Simulation summary

Q: What does r²SCAN give for Li7Mn5O12 in P2/m (-3% biaxial strain in (100), no Poisson relaxation)?
A: The mean density of states in a window of roughly ±0.4 eV centred on EF is 0.189 states/eV per atom, the spin polarization P close to the Fermi level is -97.98 % and the maximum site-projected spin moment is 2.357 μB.

Q: What does LDA give for CrWN2 in R3m (spins parallel)?
A: The mean density of states in a window of roughly ±0.4 eV centred on EF is 0.713 states/eV per atom and the maximum site-projected spin moment is 0.015 μB.

Q: What does GGA-PBEsol give for La8Au2Ag in C2/m?
A: The mean density of states in a window of roughly ±0.4 eV centred on EF is 1.060 states/eV per atom.

Q: What does vdW-DF-cx give for Sc3As2Se in P63/mmc?
A: The mean density of states in a window of roughly ±0.4 eV centred on EF is 0.324 states/eV per atom.

Q: What does vdW-DF2 give for Mg3CdSn2S6 in P4mm?
A: The mean density of states in a window of roughly ±0.4 eV centred on EF is 0.064 states/eV per atom.

Task: estimate the r²SCAN result for AlBiS in Pnma.
Answer: mean density of states in a window of roughly ±0.4 eV centred on EF 0.209 states/eV per atom

Q: What does HSE06 give for W2Mo8AlNi in P-1?
A: The mean density of states in a window of roughly ±0.4 eV centred on EF is 0.565 states/eV per atom.

Q: What does HSE06 give for SrCd6ZnAg3 in Amm2 (at 2 GPa)?
A: The mean density of states in a window of roughly ±0.4 eV centred on EF is 0.353 states/eV per atom.

Task: estimate the HSE06 result for Zr3RuZn2 in P4/mmm (remark: doubtful: the average over energy may be far from the value at the Fermi level itself, and can even change the other way).
Answer: mean density of states in a window of roughly ±0.4 eV centred on EF 0.306 states/eV per atom

Q: What does LDA give for Pd5AuSn3 in P63/mcm (at a pressure of 7.5 GPa)?
A: The mean density of states in a window of roughly ±0.4 eV centred on EF is 0.330 states/eV per atom.

Task: estimate the GGA-PBEsol result for Ba4AgAu2Bi in R-3m.
Answer: mean density of states in a window of roughly ±0.4 eV centred on EF 0.569 states/eV per atom

Q: What does v2-sregTM give for VSeS in Pm (no spin)?
A: The mean density of states in a window of roughly ±0.4 eV centred on EF is 0.689 states/eV per atom.

Q: What does rMS-RPBEl give for Ti5Co6Cu in Immm?
A: The mean density of states in a window of roughly ±0.4 eV centred on EF is 0.861 states/eV per atom.

Task: estimate the MS-PBEl result for monoclinic tungsten violet oxide.
Answer: mean density of states in a window of roughly ±0.4 eV centred on EF 0.185 states/eV per atom

Task: estimate the rev-vdW-DF2 result for ordered TiS1.25Te0.75 in P3m1.
Answer: mean density of states in a window of roughly ±0.4 eV centred on EF 0.514 states/eV per atom

Q: What does WC give for Fe10SnPb in C2/m?
A: The mean density of states in a window of roughly ±0.4 eV centred on EF is 0.843 states/eV per atom, the spin polarization P close to the Fermi level is -25.12 % and the maximum site-projected spin moment is 2.612 μB.